Simulation summary

formula & symmetry & case & theory & avg. 1NN radial relaxation around the defect (+ outward, − inward) [Å] & largest displacement of a host atom [Å] \\
\hline
In$_{3}$P$_{2}$As & P3m1, no. 156 & neutral In vacancy defect (VIn) (next to 4 P), 24-atom supercell & DFT-PBEsol & -0.225 & 0.306 \\
LiNbO3-type LiTaO$_{3}$ & - & neutral Ta on the Li site (TaLi), 40-atom supercell & DFT-PBE & 0.005 & 0.178 \\
1T-TiSe2 & P-3m1 & neutral Se vacancy, 27-atom cell & PBE+D3(BJ) & 0.268 & 0.270 \\
MgAg & P3m1, no. 156 & neutral Mg vacancy defect (VMg) (site 6 of 6), 48-atom supercell & DFT-PBEsol & -0.018 & 0.068 \\
NbMoC$_{2}$ & Pmm2, no. 25 & neutral C vacancy defect (VC) (next to 4 Mo and 2 Nb), 32-atom supercell & DFT-r2SCAN & 0.050 & 0.053 \\
SiC & P-6m2 & neutral Si-on-C antisite (site 1 of 2), 36-atom cell & rev-vdW-DF2 & -0.053 & 0.794 \\
Ba$_{2}$SrTi$_{3}$O$_{9}$ & Pm, no. 6 & neutral Ti vacancy defect (VTi) (site 1 of 2), 30-atom supercell & DFT-r2SCAN & 0.175 & 0.417 \\
Co$_{3}$Ni$_{3}$P$_{2}$As$_{4}$ & Cm, no. 8 & neutral Ni on the As site (NiAs) (site 3 of 4), 24-atom supercell & DFT-PBEsol & 0.193 & 0.680 \\